Computed values

Within SevenNet-0 (machine-learned potential), Ag4Cu4Ge (I4/mmm, no. 139) is found to have an average volume per atom of 15.2 Å³ per atom.
Within PET-OMat-S (machine-learned potential), FeCr3Mo2 (R-3m, no. 166) (-3% uniaxial strain along [11-20]) is found to have an average volume per atom of 12.7 Å³ per atom.
Within SevenNet-l3i5+D3(BJ) (machine-learned potential), KSnFI2 (P21/m) (-3% biaxial strain in the (001) plane) is found to have an elastic strain energy of 3.569 meV atom⁻¹ and a mean in-plane stress (negative in compression) of -0.580 GPa.
Within DFT-HSE06, WSc6O12 (R-3, no. 148) (+1.8% shear strain between [1-100] and [0001]) is found to have a lowest zone-centre optic mode frequency (negative when imaginary) of 131.0 cm^-1.
Within DFT (LDA), SnPb2CaTe4 (P4/mmm, no. 123) (-1.2% biaxial strain in the (001) plane) is found to have an average volume per atom of 30.7 Å³ per atom.
InNaTe2 (I-42d, no. 122) was studied in DFT-PBEsol, where its θ_D from the mean sound velocity equals 108.3 K.
Within DD-r²SCANH, ordered Sn0.5Si0.5O2 (Cmmm, no. 65) (-4.5% biaxial strain in the (001) plane, other dimensions held) is found to have a computed band gap E_g of 6.94 eV.
ordered In0.5Al0.5Se (Cc, no. 9) was studied in DFT-PBEsol (remark: doubtful: it relaxed to a cell whose proportions differ from the given one's by over 8%), where its θ_D from the mean sound velocity equals 195.8 K.
Within PET-OMAD-S+D3(BJ) (machine-learned potential), In6P2As3Sb (P-4m2) is found to have an elastic constant C44 of 33.54 GPa, a Poisson's ratio from the Hill-averaged bulk and shear moduli of 0.319, a Vickers hardness (empirical model) of 3.674 GPa, an isotropic aggregate V_P of 4.062 km s⁻¹, a v_t (polycrystal) of 2.093 km s⁻¹ and a θ_D from the mean sound velocity of 231.6 K.
Within DFT-r2SCAN, Ga5NSb4 (Cm, no. 8) is found to have a density ρ of 5.770 g/cc, an average nearest-neighbor distance of 2.381 angstrom, an a-axis lattice constant of 13.55 angstrom, a cell length b of 4.149 angstrom, a c of 10.07 angstrom and a lattice angle β of the conventional cell of 120.2 °.
Within DFT-r2SCAN, VLiBeO4 (I-4, no. 82) is found to have an average volume per atom of 11.0 Å³ per atom.
Within DFT-r2SCAN, Ta2SiC (Imm2, no. 44) (on the lattice of W2SiC) (remark: without LO-TO splitting) is found to have a highest phonon wavenumber at q = 0 (without LO–TO splitting) of 598 cm^-1.